Computed values

We ran r²SCAN with a full core hole on an O atom (neighbours Ga at 1.89 Å (which has 5 O), In at 2.08 Å (6 O), In at 2.20 Å (6 O)) in a-InGaZnO$_4$ (low density, 5.53 g/cc) (sample 1, generated by quenching, no defect introduced, smeared by 1 eV, energy axis anchored to the peak position measured for ZnO) (remark: such values missed their lab check; a learned potential made the glass) and found that its E$_{onset}$ (O K-edge, σ = 0.25 Mb) is 531.17 eV, its center of gravity of the O K-edge absorption from 528 to 548 eV is 538.40 eV, its oxygen K-edge absorption peak energy (1st of 3 peaks) is 532.9 eV, its energy position of oxygen K-edge XANES peak 2 of 3 is 540.4 eV and its O K-edge photoabsorption peak location (no. 3 of 3) is 543.9 eV.